DFT results

formula, symmetry, case, method, remark, result, experimental value
2H-metallic silver, -, under biaxial strain of +1% in the (0001) plane, GGA-PBE, -, DOS near E_F (about ±0.2 eV) 0.294 states/eV per atom; mean Fermi velocity ⟨v_F⟩ 13.05 10⁵ m/s; Drude plasma energy ħω_p averaged over directions 8.821 eV; ω_p (basal plane) 8.784 eV; unscreened plasma frequency along c 8.894 eV; direction-averaged resistivity scaling figure of merit (ρ_0λ) 8.654 10⁻¹⁶ Ω m², "unstrained Ag (Fm-3m): plasma energy 9.12 eV (Drude model), plasma energy 9 eV (approximate, Drude plasma energy), plasma energy 9.2 eV (optical constants)"
hexagonal niobium diboride, -, [0001] axis strained uniaxially by +1%, LDA, -, DOS near E_F (about ±0.2 eV) 0.339 states/eV per atom; mean Fermi velocity ⟨v_F⟩ 8.272 10⁵ m/s, -
B2 AuMg, "Pm-3m, No. 221", -, LDA, -, DOS near E_F (about ±0.2 eV) 0.268 states/eV per atom; mean Fermi velocity ⟨v_F⟩ 13.85 10⁵ m/s; G_Hill 42.35 GPa; isotropic Young's modulus in the Voigt–Reuss–Hill (VRH) scheme 112.7 GPa; elastic stiffness coefficient c11 135.6 GPa; elastic stiffness coefficient c12 99.16 GPa, -
RuCuAl, I4mm, -, GGA-PBE, -, DOS near E_F (about ±0.2 eV) 0.981 states/eV per atom; mean Fermi velocity ⟨v_F⟩ 2.939 10⁵ m/s, -
epsilon-Ti2N, P42/mnm, -, AM05, -, DOS near E_F (about ±0.2 eV) 0.465 states/eV per atom, -
BaSi4, "I4/mmm, No. 139", with the lattice vectors of BaAl4, LDA, doubtful, DOS near E_F (about ±0.2 eV) 0.373 states/eV per atom, -
TaAgCuAl, P4mm, -, LDA, -, DOS near E_F (about ±0.2 eV) 0.295 states/eV per atom; mean Fermi velocity ⟨v_F⟩ 6.449 10⁵ m/s, -
B2 ZnCu, -, "(111) plane strained biaxially by +2%, remaining dimensions unchanged", GGA-PBE, -, DOS near E_F (about ±0.2 eV) 0.259 states/eV per atom; mean Fermi velocity ⟨v_F⟩ 13.24 10⁵ m/s; Drude plasma energy ħω_p averaged over directions 9.447 eV; ω_p (basal plane) 9.448 eV; unscreened plasma frequency along c 9.445 eV; direction-averaged resistivity scaling figure of merit (ρ_0λ) 7.455 10⁻¹⁶ Ω m², -